First-principles data

r2SCAN+rVV10 gives a F4̄3m gallium antimonide (110)/I4̄2d copper aluminum ditelluride (110) junction (remark: this method missed its lab check) an electron barrier from the substrate into the film of -0.86 eV.
r2SCAN+rVV10 with HSE06 band edges predicts that a gold(100) contact to α-In₂Se₃ monolayer (octahedral indium down) (remark: this method failed a lab check: a barrier's change between two contacts, against spectra) has a Φ_Bn of -0.437 eV and a Φ_Bp of 1.974 eV.
r2SCAN meta-GGA gives the IrZr/zirconia interface (remark: a learned potential made the glass; this method failed a lab check: effective work function on HfO₂) an eWF of 3.856 eV.
r2SCAN+rVV10 predicts that Pm-3m NdCd(110) on P-4m2 CdZnTe2(100) [zincblende (110)] (remark: this method failed a lab check: work of separation) has an ideal work of separation of 1.32 J/m2.